{"compound": "V6MoFe", "space_group": "Pm-3", "method": "MACE-MPA-0 (machine-learned potential)", "shear modulus (Hill average) [GPa]": 50.85, "Young's modulus (Hill average) [GPa]": 137.4, "energy relative to the P4/mmm structure [meV/atom]": 39.64, "Poisson's ratio (Hill average)": 0.351, "longitudinal speed of sound in a polycrystal [km/s]": 5.533, "transverse speed of sound in a polycrystal [km/s]": 2.650}
{"compound": "NaAgI6", "space_group": "P-1", "method": "DFT (r2SCAN)", "shear modulus (Hill average) [GPa]": 3.69, "Young's modulus (Hill average) [GPa]": 9.47, "Poisson's ratio (Hill average)": 0.282, "longitudinal speed of sound in a polycrystal [km/s]": 1.714, "transverse speed of sound in a polycrystal [km/s]": 0.944}
{"compound": "Sn3PdNi12", "space_group": "P4/mmm", "method": "MACE-MPA-0 (machine-learned potential)", "shear modulus (Hill average) [GPa]": 79.26, "Young's modulus (Hill average) [GPa]": 206.2, "elastic constant C11 [GPa]": 250.1, "elastic constant C12 [GPa]": 135.3, "elastic constant C13 [GPa]": 137.3, "elastic constant C33 [GPa]": 231.9}
{"compound": "Na2SO3", "space_group": "P21/c", "method": "SevenNet-0 (machine-learned potential)", "shear modulus (Hill average) [GPa]": 13.57, "Young's modulus (Hill average) [GPa]": 35.54, "Poisson's ratio (Hill average)": 0.310, "longitudinal speed of sound in a polycrystal [km/s]": 4.378, "transverse speed of sound in a polycrystal [km/s]": 2.298, "elastic Debye temperature [K]": 320.7}
{"compound": "CsUAuS3", "space_group": "Cmcm", "method": "PET-OMat-S (machine-learned potential)", "shear modulus (Hill average) [GPa]": 17.27, "Young's modulus (Hill average) [GPa]": 43.08, "Poisson's ratio (Hill average)": 0.247, "longitudinal speed of sound in a polycrystal [km/s]": 2.806, "transverse speed of sound in a polycrystal [km/s]": 1.627, "elastic Debye temperature [K]": 176.7}
{"compound": "Hg2SnS2Te", "space_group": "I4/mmm", "method": "PET-MAD-S 1.6 (machine-learned potential)", "shear modulus (Hill average) [GPa]": 18.16, "Young's modulus (Hill average) [GPa]": 48.56, "elastic constant C11 [GPa]": 56.20, "elastic constant C12 [GPa]": 32.89, "elastic constant C13 [GPa]": 41.34, "elastic constant C33 [GPa]": 150.9}
{"compound": "MgCrRh2", "space_group": "P4/mmm", "method": "PET-OMat-S (machine-learned potential)", "shear modulus (Hill average) [GPa]": 56.19, "Young's modulus (Hill average) [GPa]": 148.0, "elastic constant C11 [GPa]": 200.5, "elastic constant C12 [GPa]": 110.2, "elastic constant C13 [GPa]": 121.0, "elastic constant C33 [GPa]": 137.3}
{"compound": "FeMn2Te4", "space_group": "C2/m", "method": "PET-OMat-S (machine-learned potential)", "shear modulus (Hill average) [GPa]": 27.44, "Young's modulus (Hill average) [GPa]": 66.09, "Poisson's ratio (Hill average)": 0.204, "longitudinal speed of sound in a polycrystal [km/s]": 3.261, "transverse speed of sound in a polycrystal [km/s]": 1.988, "elastic Debye temperature [K]": 229.5}
{"compound": "Rh3Ag2Cu2", "space_group": "I4mm", "method": "SevenNet-0 (machine-learned potential)", "shear modulus (Hill average) [GPa]": 41.38, "Young's modulus (Hill average) [GPa]": 113.1, "elastic constant C11 [GPa]": 219.5, "elastic constant C12 [GPa]": 103.4, "elastic constant C13 [GPa]": 121.2, "elastic constant C33 [GPa]": 155.7}
{"compound": "Ta3As2", "space_group": "P4/m", "method": "SevenNet-l3i5 (machine-learned potential)", "shear modulus (Hill average) [GPa]": 54.87, "Young's modulus (Hill average) [GPa]": 149.6, "elastic constant C11 [GPa]": 255.2, "elastic constant C12 [GPa]": 151.7, "elastic constant C13 [GPa]": 149.5, "elastic constant C33 [GPa]": 232.2}
{"compound": "Nb3Ru2Mo4", "space_group": "P-3m1", "method": "DFT-PBEsol", "shear modulus (Hill average) [GPa]": 98.93, "Young's modulus (Hill average) [GPa]": 262.7, "elastic constant C12 [GPa]": 179.4, "elastic constant C13 [GPa]": 199.3, "elastic constant C33 [GPa]": 380.9, "elastic constant C44 [GPa]": 108.1}
{"compound": "CaH2", "space_group": "P4/nmm", "method": "CHGNet 0.3.0+D3(BJ) (machine-learned potential)", "shear modulus (Hill average) [GPa]": 15.58, "Young's modulus (Hill average) [GPa]": 41.50, "Poisson's ratio (Hill average)": 0.332, "longitudinal speed of sound in a polycrystal [km/s]": 5.544, "transverse speed of sound in a polycrystal [km/s]": 2.783, "elastic Debye temperature [K]": 410.8}
{"compound": "PtAl2SnO6", "space_group": "R3", "method": "MACE-MPA-0 (machine-learned potential)", "shear modulus (Hill average) [GPa]": 28.17, "Young's modulus (Hill average) [GPa]": 79.85, "elastic constant C11 [GPa]": 276.1, "elastic constant C12 [GPa]": 160.1, "elastic constant C13 [GPa]": 94.40, "elastic constant C33 [GPa]": 226.8}
{"compound": "HfTa2TiO8", "space_group": "P2/m", "method": "MACE-MPA-0 (machine-learned potential)", "shear modulus (Hill average) [GPa]": 70.76, "Young's modulus (Hill average) [GPa]": 189.7, "Poisson's ratio (Hill average)": 0.341, "longitudinal speed of sound in a polycrystal [km/s]": 5.939, "transverse speed of sound in a polycrystal [km/s]": 2.920, "elastic Debye temperature [K]": 427.1}
{"compound": "MoWFe2As4", "space_group": "Pm", "method": "PET-OMat-S (machine-learned potential)", "shear modulus (Hill average) [GPa]": 71.59, "Young's modulus (Hill average) [GPa]": 183.9, "Poisson's ratio (Hill average)": 0.285, "longitudinal speed of sound in a polycrystal [km/s]": 5.080, "transverse speed of sound in a polycrystal [km/s]": 2.787, "elastic Debye temperature [K]": 370.5}
{"compound": "CeLu2In3", "space_group": "P4/mmm", "method": "PET-OMat-S (machine-learned potential)", "shear modulus (Hill average) [GPa]": 21.51, "Young's modulus (Hill average) [GPa]": 56.65, "elastic constant C11 [GPa]": 65.52, "elastic constant C12 [GPa]": 34.37, "elastic constant C13 [GPa]": 54.13, "elastic constant C33 [GPa]": 72.24}
{"compound": "Nb3Zr2W3", "space_group": "Immm", "method": "PET-MAD-S 1.6 (machine-learned potential)", "shear modulus (Hill average) [GPa]": 43.11, "Young's modulus (Hill average) [GPa]": 117.7, "Poisson's ratio (Hill average)": 0.364, "longitudinal speed of sound in a polycrystal [km/s]": 4.190, "transverse speed of sound in a polycrystal [km/s]": 1.935, "elastic Debye temperature [K]": 246.5}
{"compound": "TaCo2Al3", "space_group": "P4/mmm", "method": "SevenNet-0 (machine-learned potential)", "shear modulus (Hill average) [GPa]": 49.31, "Young's modulus (Hill average) [GPa]": 136.6, "elastic constant C11 [GPa]": 241.5, "elastic constant C12 [GPa]": 187.3, "elastic constant C13 [GPa]": 176.3, "elastic constant C33 [GPa]": 227.1}
{"compound": "Ag2Se", "space_group": "Cmcm", "method": "DFT (r2SCAN)", "shear modulus (Hill average) [GPa]": 8.66, "Young's modulus (Hill average) [GPa]": 23.53, "Poisson's ratio (Hill average)": 0.358, "longitudinal speed of sound in a polycrystal [km/s]": 2.347, "transverse speed of sound in a polycrystal [km/s]": 1.102}
{"compound": "Cs4InCuAs2", "space_group": "C2/m", "method": "PET-OMAD-S (machine-learned potential)", "shear modulus (Hill average) [GPa]": 7.31, "Young's modulus (Hill average) [GPa]": 19.11, "Poisson's ratio (Hill average)": 0.307, "longitudinal speed of sound in a polycrystal [km/s]": 2.260, "transverse speed of sound in a polycrystal [km/s]": 1.192, "elastic Debye temperature [K]": 121.7}
{"compound": "Cr2SbTe6", "space_group": "P-31m", "method": "SevenNet-l3i5 (machine-learned potential)", "remark": "doubtful: it relaxed to a cell whose proportions differ from the given one's by over 8%", "shear modulus (Hill average) [GPa]": 5.81, "Young's modulus (Hill average) [GPa]": 15.59, "elastic constant C11 [GPa]": 41.02, "elastic constant C12 [GPa]": 15.58, "elastic constant C13 [GPa]": 13.25, "elastic constant C33 [GPa]": 12.89}
{"compound": "Y4FeNi3", "space_group": "I4/mmm", "method": "SevenNet-l3i5 (machine-learned potential)", "shear modulus (Hill average) [GPa]": 15.94, "Young's modulus (Hill average) [GPa]": 44.76, "elastic constant C11 [GPa]": 96.59, "elastic constant C12 [GPa]": 78.73, "elastic constant C13 [GPa]": 55.63, "elastic constant C33 [GPa]": 124.7}
{"compound": "Cs2SrF4", "space_group": "I4/mmm", "method": "DFT-PBEsol", "shear modulus (Hill average) [GPa]": 14.15, "Young's modulus (Hill average) [GPa]": 37.20, "elastic constant C11 [GPa]": 70.80, "elastic constant C12 [GPa]": 11.48, "elastic constant C13 [GPa]": 18.70}
{"compound": "Mg2NbN3", "space_group": "C2/c", "method": "DFT (r2SCAN)", "shear modulus (Hill average) [GPa]": 76.21, "Young's modulus (Hill average) [GPa]": 196.5, "Poisson's ratio (Hill average)": 0.289, "longitudinal speed of sound in a polycrystal [km/s]": 7.876, "transverse speed of sound in a polycrystal [km/s]": 4.288}